Simulation summary

| compound | system | method | remark | ν̃_harm [cm-1] |
|---|---|---|---|---|
| (101) surface of α-cristobalite SiO2 with 4.9 Q³ silanols/nm² | band of the bend of OH bonded to Si and Zr (mixed with the bend of OH bonded to Si; Si-O stretch of OH bonded to Si; one mode per cell) at the reacting site before the step Zr-O-H* + HfCl4 → Zr-O-HfCl3* + HCl (earlier: ZrCl4 binds at O-H and loses Cl as HCl, then H2O replaces the grafted group's Cl with OH, releasing HCl (three times)), 1.6 nm² cell | r2SCAN+rVV10 | such values missed their lab check in r2SCAN+rVV10 | 992 |